Computed values

the Ta-W-Mo compound TaW2Mo (Pmmm, #47) was studied in PBEsol, where its D(E) averaged from about 0.2 eV below to about 0.2 eV above E_F equals 0.406 states/eV per atom, its mean Fermi speed equals 7.644 10⁵ m/s, its free-carrier plasma energy averaged over all directions equals 7.080 eV and its mean ρ_0 × λ over crystal directions equals 9.322 10⁻¹⁶ Ω m².

chromium hafnium titanium nitride (Cr2HfTiN4) (P2/m, #10) (+3.6% [100]/[010] shear strain) was studied in PBE, where its D(E) averaged from about 0.2 eV below to about 0.2 eV above E_F equals 0.255 states/eV per atom, its spin polarization near E_F equals -69.34 %, its largest local magnetic moment (spin contribution) equals 2.329 μB, its energy difference ΔE with respect to the unstrained lattice equals 6.467 meV/atom and its shear stress τ equals 5.923 GPa.

cobalt vanadium selenide (CoV2Se4) (C2/m, #12) was studied in LDA, where its D(E) averaged from about 0.2 eV below to about 0.2 eV above E_F equals 0.740 states/eV per atom.

Within LDA, Cu3Co (Imm2) is found to have a D(E) averaged from about 0.2 eV below to about 0.2 eV above E_F of 0.736 states/eV per atom, a mean Fermi speed of 3.158 10⁵ m/s, a spin polarization near E_F of -42.32 % and a largest local magnetic moment (spin contribution) of 1.215 μB.

Within r2SCAN, TiNbSi4 (F222) (+1.6% uniaxial strain along [100]) is found to have a D(E) averaged from about 0.2 eV below to about 0.2 eV above E_F of 0.233 states/eV per atom.

Within PBE, δ′-NbN (P63/mmc) is found to have a D(E) averaged from about 0.2 eV below to about 0.2 eV above E_F of 0.198 states/eV per atom.

Sn (Ia-3) was studied in revTPSS, where its D(E) averaged from about 0.2 eV below to about 0.2 eV above E_F equals 0.311 states/eV per atom.

Within r2SCAN, tin lead germanide (SnPbGe2) (Pmm2, #25) (+4.5% [010]/[100] shear strain) is found to have a D(E) averaged from about 0.2 eV below to about 0.2 eV above E_F of 0.150 states/eV per atom, an energy difference ΔE with respect to the unstrained lattice of 3.422 meV/atom and a shear stress τ of 0.798 GPa.

hafnium zirconium titanium nitride (HfZrTiN3) (P3m1, #156) was studied in SCAN, where its D(E) averaged from about 0.2 eV below to about 0.2 eV above E_F equals 0.331 states/eV per atom.

the Mo-Ag compound MoAg (Pm-3m, #221) was studied in r2SCAN, where its D(E) averaged from about 0.2 eV below to about 0.2 eV above E_F equals 1.277 states/eV per atom.

Within RPBE, an isolated sheet of SbNbSe4 (both in-plane lattice constants changed by +3%) is found to have a D(E) averaged from about 0.2 eV below to about 0.2 eV above E_F of 0.181 states/eV per atom.

CSi3 (P3m1, #156) was studied in r2SCAN, where its D(E) averaged from about 0.2 eV below to about 0.2 eV above E_F equals 0.170 states/eV per atom and its mean Fermi speed equals 4.823 10⁵ m/s.